First-principles data

Within PBEsol, the (100) surface plane of ZnAcAsO (P4/nmm) (4.1-Å-thick slab) is found to have an electron affinity of 3.23 eV.
Titanium incorporated on the vanadium sublattice in VTe<sub>2</sub> (P-3m1) (substitution level 1/9) was studied in rev-vdW-DF2, where its substitution energy equals -1.26 eV.
Within HISS, Nb6WIr (Amm2) is found to have a density of states within about 0.4 eV of the Fermi level of 0.539 states/eV per atom.
A neutral Ni vacancy (next to 4 Al, 4 Cu and 4 Ni) in Ni3CuAl2 (Cmmm) (36-atom cell, from the pure elements) was studied in r²SCAN+rVV10 (remark: doubtful: it includes the strain energy of another functional's geometry), where its formation energy equals 1.53 eV.
The (100) surface plane of GaIn<sub>4</sub>P<sub>5</sub> (I-4) (13.7-Å-thick slab) was studied in r²SCAN+D3(BJ)-ATM (remark: doubtful: it includes the strain energy of another functional's geometry), where its surface energy equals 1.19 J/m².
Within r²SCAN, a neutral missing lanthanum atom (site 1 of 2) in La<sub>6</sub>NSe<sub>3</sub>S<sub>2</sub> (C2/m) (36-atom simulation cell, with respect to the elemental phases) is found to have a formation energy of 2.48 eV.
Within r²SCAN, the (100) surface of BaCu2Si (Pmmn) (12.5 Å film) is found to have a mean distance to the nearest neighbour of 2.582 Å, a distance between the film's outermost nuclei of 11.58 Å and a shortest distance between two atoms of 2.349 Å.
Within BEEF-vdW, Zn<sub>4</sub>AgBa<sub>5</sub> (P4/mmm) (remark: doubtful: it includes the strain energy of another functional's geometry) is found to have a formation energy of -0.26 eV per atom.